At the r2SCAN level, Bi6VO12 (R-3) shows a bulk modulus B0 of 86 GPa.

According to r2SCAN, the (210) surface of Sc3AlN (Pm-3m) has an E_vac − EF of 3.28 eV.

At the r2SCAN level, a (10-12)-oriented surface of titanium gallium nitride Ti2GaN (#194) shows an E_vac − EF of 3.56 eV.

According to HSE06+D3, Sb2TeSe2 (#166) has a net magnetization of 0.00 μB/atom.